First-principles data

According to rev-vdW-DF2, the reaction TiCpCl3* → TiCl3* + (Cp)* on Si-terminated C54-TiSi2(111) precovered with 17.6 Ti per nm² (1.36 nm² cell) (remark: this method missed its lab check on clean surfaces' barriers; the program warned about an electronic state; an adsorbed state may be short-lived; it may split as it lands; DFT didn't follow the whole path) has an activation energy from the adsorbed reactant of 0.73 eV.